Compound; Case; Method; Remark; Result
Al₂O₃(1-102) (α phase, clean surface); etch step CF3I(g) → CF3 (on 1 Al and 1 O) + I (on 2 Al) (CF3I breaking its C-I bond), A_cell = 1.22 nm²; r2SCAN+rVV10; -; "ZPE(TS) − ZPE(adsorbed reactant) -0.05 eV; zero-point vibrational energy (ZPVE) contribution to the transition state energy relative to isolated reactants -0.03 eV; ΔZPE_ads (before reaction) 0.02 eV; zero-point energy correction to the reaction energy relative to the separated reactants 0.03 eV"
bare MgO(100); etch step SOCl2(g) → Cl (on 1 Mg) + SOCl (on 2 Mg and 1 O), with the surface's Mg-O parted (SOCl2 breaking its S-Cl bond), 1.41 nm² cell; r2SCAN+rVV10; -; "ZPE(TS) − ZPE(adsorbed reactant) -0.01 eV; zero-point vibrational energy (ZPVE) contribution to the transition state energy relative to isolated reactants 0.01 eV; ΔZPE_ads (before reaction) 0.02 eV; zero-point energy correction to the reaction energy relative to the separated reactants 0.03 eV"
α-cristobalite SiO₂(101) surface with a single-silanol density of 4.9 nm⁻²; "reaction O-Ni(acac)* + N2H4 → O-Ni(NHNH2)* + Hacac (co-reactant's ligand exchange; following O-H* + Ni(acac)2 → O-Ni(acac)* + Hacac; the grafted Ni is bonded to one O and one OH of the surface), in-plane supercell area 1.63 nm²"; r2SCAN+rVV10; -; "zero-point correction to E_a from the adsorbed state -0.20 eV; zero-point vibrational energy (ZPVE) correction to the TS energy, relative to the separated reactants -0.04 eV; ΔE_ZPE of adsorption, prior to reaction 0.16 eV; zero-point vibrational contribution to the energy of reaction, from isolated reactants to isolated products 0.04 eV"
pristine GaSb(110); "etch step *SbH + HF(g) → F (on 1 Ga) + *SbH-H (HF splitting its H-F bond; once the site has reacted with 1 HF), A_cell = 1.58 nm²"; r2SCAN+rVV10; -; "ZPE(TS) − ZPE(adsorbed reactant) -0.17 eV; zero-point vibrational energy (ZPVE) contribution to the transition state energy relative to isolated reactants -0.10 eV; ΔZPE_ads (before reaction) 0.08 eV; zero-point energy correction to the reaction energy relative to the separated reactants -0.04 eV"
otherwise H-covered Si(110); reaction GeH4(g) → GeH3* + H* (dissociative adsorption) at two top atoms that face each other across a trough (bare Si and bare Si), 1.25 nm² cell; r2SCAN+rVV10; the saddle may be that of another motion; "zero-point correction to E_a from the adsorbed state -0.02 eV; zero-point vibrational energy (ZPVE) correction to the TS energy, relative to the separated reactants 0.01 eV"
otherwise clean GaN(10-10) with one Mg atom in the nearest like top site that isn't bonded to the site; reaction CH3* + H* → CH4(g) (recombinative desorption) at two bonded surface atoms (Ga-CH3 and N-H), in-plane supercell area 1.32 nm²; r2SCAN+rVV10; -; "ZPVE correction to the activation barrier -0.15 eV; difference in zero-point energy between the separated products and the reactant state (products minus reactant) -0.07 eV"
fluorinated (-111) surface of monoclinic ZrO₂ with 18.0 F atoms per nm²; ligand transfer F* + Al(C2H5)3 → C2H5* + AlF(C2H5)2, which hands C2H5 to a top Zr atom (originally bonded to 5 F and 3 O), 1.33 nm² slab cell; r2SCAN+rVV10; "the starting site has a lower form; the surface is metastable, as it has a lower form"; "zero-point vibrational energy correction to the barrier from the adsorbed state 0.03 eV; ZPE correction to E_TS (referenced to separated reactants) 0.05 eV; zero-point vibrational energy correction to the adsorption energy before reaction 0.02 eV; difference in zero-point vibrational energy between the separated products and the separated reactants 0.01 eV"
uncovered 4H-SiC(11-20); etch step CH2F2(g) → CH2 (on 1 Si) + 2 F (each on 1 Si) (CH2F2 breaking its C-F bond), 1.07 nm² slab cell; r2SCAN+rVV10; its electronic state is in doubt; "zero-point vibrational energy correction to the barrier from the adsorbed state -0.10 eV; ZPE correction to E_TS (referenced to separated reactants) -0.08 eV; ZPE correction to the reaction energy (separated reactants → product) -0.12 eV"